First-principles data

Q: What does HSE06 at r²SCAN's lattice give for P_Si-V_Zr in zircon-type ZrSiO4 (charge -3, C2v symmetry, local vibrational mode: the 2nd highest of 2) (remark: its lab check passed, but had no case like this; may lie within the host's longitudinal optical band)?
A: The harmonic vibrational frequency is 1150 cm-1.

Q: What does scalar-relativistic ωB97M-V give for a single gas-phase pair of neutral He and Ir atoms (lowest-energy state found, with respect to the isolated atoms) (remark: not checked against measurements; lacks spin-orbit coupling, which matters here)?
A: The potential energy of interaction with the atoms 2 Å apart is 0.431 eV, the potential energy of interaction with the atoms 2.2 Å apart is 0.295 eV, the potential energy of interaction with the atoms 2.4 Å apart is 0.223 eV, the potential energy of interaction with the atoms 2.6 Å apart is 0.166 eV and the potential energy of interaction with the atoms 2.8 Å apart is 0.093 eV.

Task: estimate the HISS result for •Si≡(Ge,O,Si) dangling bond near the interface of the HfO2/SiO2/Si0.75Ge0.25(001) stack with the Si0.75Ge0.25 strained to Si (0.6 Å into the Si0.75Ge0.25 from interface 1, the upper (001) face of Si0.75Ge0.25 against SiO2, total charge 0, reaction: Si-H + HF → Si-F + H2) (remark: one path at one site in one model; not checked against measurements).
Answer: energy of the reaction's starting structure, taking the isolated uncharged passivated site plus HF in vacuum as zero 0.64 eV, final-state energy relative to the isolated neutral passivated site and gas-phase HF -0.95 eV and reaction energy for infinitely separated reactants and products -1.07 eV

Q: What does B2GP-PLYP-D3(BJ)//ωB97X-D3(BJ) give for the H⁺ + Hf + 2e⁻ channel in the electron ionization of gas-phase HfH (remark: not checked against measurements; an atom's spin-orbit lowering may be too small)?
A: The thermochemical onset at 0 K is 16.23 eV.

Task: estimate the LAK + Landauer transport result for the fcc Cu(111) / L12 Al3Sc(111) junction (stack given from the bottom upwards, 16:3 matched surface cells, coherency strain up to 0.5%, azimuthal misorientation 30° between successive crystals' close-packed rows) (remark: the same calculation in r2SCAN missed its lab check on sharp joins of pure metals; an idealized interface).
Answer: area-specific resistance 1.60 fΩ m², average electron reflection coefficient, incident from the bottom Cu 69.8 %, mean electron reflection probability for incidence from the upper Al3Sc 37.3 % and conductance per area from the Landauer formula 0.3357 ×10¹⁵ S/m²

Task: estimate the r²SCAN on r²SCAN+rVV10 geometries result for a C atom (bonded to 3 C) of gaseous ethylbenzene (PhEt) (isolated gas-phase molecule).
Answer: ground-state q_Bader(C) -0.01 e and C Bader charge (core-hole state, incl. hole charge) -1.22 e

Task: estimate the r2SCAN meta-GGA result for an In atom (neighbours O at 2.11, 2.16, 2.16, 2.22, 2.26 and 2.28 Å; nearest metal Zn at 2.97 Å; 5.42 Å from the defect) at an O vacancy (charge +1; the missing O was bonded to 1 In and 2 Zn; nearest metals Zn at 1.7 Å, Zn at 2.0 Å, In at 2.4 Å, In at 3.4 Å and Zn at 3.6 Å) in a-In-Zn-O (cation ratio In:Zn = 1:1) (remark: a learned potential made the glass; the structure isn't a minimum in HSE06; it may ionize in a larger cell; this form is never the stable one in HSE06).
Answer: Ns↑ − Ns↓ in the atom's PAW sphere 0.002 electrons, p-orbital spin population in the atom's PAW sphere 0.001 electrons and d spin density integrated over the atom's PAW sphere 0.000 electrons

Task: estimate the r2SCAN meta-GGA result for an In atom (bonded to 5 O; to 6 O without the defect; 2.91 Å from the defect) at interstitial H (charge +1; as a hydroxyl; nearest metals Zn at 2.4 Å, In at 2.7 Å, In at 2.7 Å, Zn at 2.8 Å and In at 2.9 Å) in a-In-Zn-O (cation ratio In:Zn = 2:1) (remark: not checked against measurements; a learned potential made the glass; includes a lasting rearrangement of the glass; without the cell's charged background, about 0.2 eV higher per unit of positive charge; with the core hole its sign may differ).
Answer: initial-state indium 1s core-electron binding energy minus its mean value in the film without defects -0.38 eV and initial-state In 1s core-level shift (CLS) from the same atom's binding energy in the pristine structure 0.07 eV

Q: What does r²SCAN+rVV10 give for an isolated W adatom on a monolayer of Ag grown pseudomorphically on W(110) (remark: the clean slab's structure differs between functionals; the added element's arrangement is assumed)?
A: The nearest-neighbour distance to Ag at the preferred adsorption site is 2.69 angstrom, the vertical distance above the outermost atom of the clean surface, at the minimum-energy site is 1.98 angstrom, the net Bader charge at the lowest-energy adsorption site is 0.31 e and the size of the adatom's Hirshfeld spin moment at its lowest-energy binding site is 3.82 Bohr magnetons.

Q: What does PBE0-D3(BJ)//ωB97X-D3(BJ) give for the dissociative attachment of a free electron to AlBrI2 (gas phase, products AlI2⁻ and Br) (remark: not checked against measurements)?
A: The thermochemical onset at 0 K is 1.48 eV.

Task: estimate the r2SCAN meta-GGA result for the (110) facet of CoSi2 (cobalt silicide) (space group Fm-3m) (fluorite, relaxed 1×1 slab, thickness 16.9 Å, interlayer spacing at the cut 1.88 Å, mixed Co–Si termination on both faces).
Answer: work function 4.96 eV
Experimentally, CoSi2 (Fm-3m) has a work function of 4.4 eV.

Task: estimate the DD-PBE0 result for an interstitial O2 molecule in amorphous In-Ga-Zn oxide (In:Ga:Zn = 1:1:4) (mean over sites beside voids, Fermi level at the conduction band minimum, against O2 gas) (remark: a learned potential made the glass; not checked against measurements, and a related check on crystals missed; without dispersion).
Answer: charged-state formation energy (q = 0) 1.00 eV, charged-state formation energy (q = -1) -0.25 eV and charged-state formation energy (q = -2) -0.99 eV